Simulation summary

CsCuHfTe2S (Cmcm) was studied in r²SCAN+rVV10, where its net moment equals 0.0 μB per atom.

Cr2MnCoP2 (P2_1/m) was studied in r2SCAN, where its density equals 6.60 g/cm³, its energy above competing phases equals -30 meV/atom, its cohesive energy equals 4.17 eV/atom and its states at Fermi level equals 0.12 per eV per atom.

Be3H4ClF (P1) was studied in HSE06, where its volume equals 12 Å³ per atom.

Ag5Ge2Cl9 (P-1) was studied in HSE06, where its computed least direct gap equals 2.23 eV.

KCuAu2S2 (P2/c) was studied in r2SCAN, where its volume equals 25 Å³ per atom.

Within r²SCAN+rVV10, perovskite ThTaN3 is found to have an energy of formation of -1.6 eV per atom.

Within r2SCAN, EuScO3 (Pnma) is found to have a density of 6.44 g/cm³, an energy above competing phases of 5 meV/atom and a cohesive energy of 6.44 eV/atom.

Within r²SCAN+rVV10, TaIn8S (P-3m1) is found to have a net moment of 0.0 μB per atom.

NaMn2AsS (P2/m) was studied in r2SCAN, where its largest atomic moment equals 4.05 μB, its magnetisation equals 0.00 T and its lead of parallel spins over the best other order equals -324 meV per magnetic atom.

Within r2SCAN, MnFePt2 (P4/mmm) is found to have an energy of formation of -0.5 eV per atom.

Within r2SCAN, LiMgBe2H7 (C2) is found to have an energy of formation of -0.2 eV per atom.

TlAl2PS6 (I422) was studied in r2SCAN, where its shear modulus equals 10 GPa and its Young's modulus equals 25 GPa.

CuCdPS4 (Pna21) was studied in r2SCAN, where its density equals 3.73 g/cm³, its energy above competing phases equals 38 meV/atom and its cohesive energy equals 3.32 eV/atom.

Within HSE06, NaSrP (P-62m) is found to have an energy of formation of -0.9 eV per atom.

Tl2Hg3Se3S (Cc) was studied in HSE06+D3, where its volume equals 26 Å³ per atom.

Within HSEsol, Cs2AgSb (Cmcm) is found to have an energy of formation of -0.4 eV per atom.

Within DD-r²SCANH with spin-orbit coupling, Cs2Ni3Se4 (Fmmm) is found to have an excess of the least direct gap over the band gap by DD-r2SCANH of 0.31 eV.

Within mBJ, RaBaCoF6 (I4mm) is found to have a computed excess of the least direct gap over the band gap in mBJ of 0.00 eV.

FeCoIrGa (F-43m) was studied in r2SCAN, where its density equals 12.22 g/cm³, its energy above competing phases equals -26 meV/atom, its cohesive energy equals 5.20 eV/atom and its states at Fermi level equals 0.17 per eV per atom.

Sc3Ni2CuAl3 (P-62m) was studied in r2SCAN, where its net moment equals 0.0 μB per atom.

Ni5SnTe2 (I4/mmm) was studied in PBE, where its net moment equals 0.0 μB per atom.

Dy6O8(O2) (C2/m) was studied in HSE06 (remark: 4f levels left out), where its computed least direct gap equals 5.66 eV.

hafnium monoboride (HfB) (C2/m) was studied in PBE, where its net moment equals 0.0 μB per atom.

silver trifluoride (AgF3) (Cmmm) was studied in PBE, where its net moment equals 0.0 μB per atom.